Computed values

formula & space group & functional & remark & E_form [eV per atom] \\
\hline
monoclinic Ca3Sn2PbSe6 & C2/m, no. 12 & N12 & - & -1.12 \\
trigonal Ti2Sn2PtS10 & P-3m1, no. 164 & PBEsol & doubtful: it includes the strain energy of another functional's geometry & -0.78 \\
Sr2SnO4 & P21/m & r2SCAN+rVV10 & - & -2.48 \\
tetragonal Ag2HgGeTe4 & I-4, no. 82 & SCAN & doubtful: it includes the strain energy of another functional's geometry & -0.10 \\
Sn3Si2 & I41/amd & MS2 & doubtful: it includes the strain energy of another functional's geometry & 0.18 \\
rhombohedral Al4NAsSb2 & R3m, no. 160 & PBEsol & - & -0.10 \\
orthorhombic Mg2PtAg & Cmmm, no. 65 & PBEsol & doubtful: it relaxed to a cell whose proportions differ from the given one's by over 8% & -0.52 \\
monoclinic Sn2Ge3Se6 & C2, no. 5 & r²SCAN & - & -0.25 \\